Relaxed structures from a DFT study of MgCp2 adsorbed on bare MgO(100)

They can include metastable forms and reference structures, such as a clean host or a free molecule. Learned potentials proposed many of the starting structures, and made any amorphous part.

A slab (C10H10Mg49O48), relaxed in r2SCAN+rVV10 with the first 32 atoms held:
117
Lattice="11.8655 0 0 0 11.8655 0 0 0 25" pbc="T T F"
O 1.464 1.476 5
O 4.431 1.476 5
O 7.397 1.476 5
O 10.364 1.476 5
Mg 2.948 2.96 5.04
Mg 5.915 2.96 5.04
Mg 8.881 2.96 5.04
Mg 11.847 2.96 5.04
O 1.464 4.442 5
O 4.431 4.442 5
O 7.397 4.442 5
O 10.364 4.442 5
Mg 2.948 5.926 5.04
Mg 5.915 5.926 5.04
Mg 8.881 5.926 5.04
Mg 11.847 5.926 5.04
O 1.464 7.408 5
O 4.431 7.408 5
O 7.397 7.408 5
O 10.364 7.408 5
Mg 2.948 8.892 5.04
Mg 5.915 8.892 5.04
Mg 8.881 8.892 5.04
Mg 11.847 8.892 5.04
O 1.464 10.375 5
O 4.431 10.375 5
O 7.397 10.375 5
O 10.364 10.375 5
Mg 2.948 11.859 5.04
Mg 5.915 11.859 5.04
Mg 8.881 11.859 5.04
Mg 11.847 11.859 5.04
Mg 1.465 1.476 7.121
Mg 4.431 1.476 7.12
Mg 7.397 1.476 7.121
Mg 10.364 1.475 7.121
O 2.948 2.96 7.12
O 5.915 2.96 7.121
O 8.88 2.96 7.122
O 11.846 2.96 7.122
Mg 1.466 4.442 7.12
Mg 4.431 4.443 7.121
Mg 7.396 4.443 7.12
Mg 10.364 4.443 7.12
O 2.948 5.926 7.12
O 5.914 5.925 7.12
O 8.881 5.925 7.121
O 11.847 5.926 7.12
Mg 1.465 7.41 7.12
Mg 4.432 7.41 7.12
Mg 7.397 7.41 7.121
Mg 10.364 7.411 7.119
O 2.947 8.892 7.12
O 5.914 8.893 7.12
O 8.881 8.893 7.12
O 11.848 8.892 7.12
Mg 1.465 10.376 7.12
Mg 4.431 10.376 7.121
Mg 7.397 10.375 7.12
Mg 10.364 10.376 7.121
O 2.948 11.858 7.12
O 5.915 11.859 7.121
O 8.88 11.859 7.121
O 11.846 11.859 7.121
O 1.464 1.477 9.233
O 4.431 1.476 9.239
O 7.398 1.477 9.243
O 10.361 1.476 9.244
Mg 2.949 2.956 9.203
Mg 5.912 2.958 9.201
Mg 8.879 2.96 9.199
Mg 11.849 2.957 9.201
O 1.466 4.445 9.242
O 4.431 4.443 9.242
O 7.396 4.442 9.246
O 10.364 4.444 9.243
Mg 2.951 5.928 9.2
Mg 5.913 5.93 9.202
Mg 8.878 5.927 9.199
Mg 11.848 5.927 9.196
O 1.464 7.409 9.243
O 4.431 7.41 9.239
O 7.398 7.409 9.231
O 10.367 7.412 9.238
Mg 2.949 8.893 9.202
Mg 5.915 8.892 9.204
Mg 8.876 8.895 9.203
Mg 11.849 8.896 9.198
O 1.465 10.375 9.239
O 4.431 10.376 9.24
O 7.397 10.376 9.239
O 10.364 10.376 9.241
Mg 2.947 11.859 9.203
Mg 5.913 11.858 9.202
Mg 8.879 11.857 9.201
Mg 11.85 11.858 9.205
H 9.902 6.961 11.51
H 10.759 2.136 11.63
H 0.873 3.991 11.565
H 7.915 5.118 11.668
C 0.386 3.596 12.45
C 9.489 6.533 12.417
C 11.211 2.627 12.485
C 8.446 5.569 12.5
Mg 10.371 4.606 13.359
C 9.89 6.854 13.739
C 10.885 2.387 13.844
C 0.697 3.949 13.788
C 8.208 5.3 13.872
H 10.658 7.563 14.012
H 1.452 4.658 14.095
H 10.138 1.694 14.203
H 7.469 4.618 14.265
C 11.718 3.204 14.648
C 9.1 6.094 14.637
H 11.714 3.247 15.727
H 9.162 6.119 15.715

The free adsorbate (C10H10Mg), relaxed in r2SCAN+rVV10:
21
C10H10Mg
Mg 0 -0.001 0
C -1.167 0.503 -1.945
C -0.763 -0.853 -2.023
C 0.654 -0.888 -2.047
C 1.126 0.447 -1.983
C 0.001 1.307 -1.92
H -2.185 0.862 -1.923
H -1.42 -1.71 -2.072
H 1.266 -1.775 -2.115
H 2.161 0.756 -1.995
H 0.028 2.386 -1.876
C -0.305 -1.26 1.929
C 1.028 -0.778 1.934
C 0.982 0.637 2.007
C -0.38 1.029 2.048
C -1.175 -0.144 1.999
H -0.605 -2.297 1.894
H 1.922 -1.383 1.902
H 1.834 1.3 2.041
H -0.747 2.043 2.118
H -2.254 -0.18 2.027
